First-principles data

Task: estimate the r2SCAN result for Bi<sub>2</sub>InNbO<sub>7</sub> (#74).
Answer: hole mass (along a) 1.7 m_e, hole mass (along b) 2.5 m_e and hole mass (along c) 12 m_e

Q: What does HSE06 give for LiMg<sub>2</sub>ReH<sub>6</sub> (#166)?
A: The calculated band gap is 3.07 eV.